W substituting for Ti (site 2 of 2) in Ta5Ti3C8 (space group C222) (1 in 6) was studied in SCAN+rVV10 (remark: doubtful: it includes the strain energy of another functional's geometry), where its substitution energy equals 2.87 eV. Ga_Cd in double perovskite Ba2CdWO6 (1-in-4 replacement) was studied in DFT (PBEsol) (remark: doubtful), where its total magnetization of the cell equals 0.259 μ_B and its maximum local spin moment equals 0.038 μ_B. Br_Te in Ag2CdSiS3Te (space group #8) (1-in-4 replacement) was studied in DFT (r2SCAN) (remark: doubtful), where its total magnetization of the cell equals 0.167 μ_B and its maximum local spin moment equals 0.034 μ_B. Within DFT (r2SCAN), the (11-20) surface of Hf2GeN (space group P63/mmc) (4.8 Å film) is found to have a N(E) within ~0.2 eV of EF of 0.488 states/eV per atom.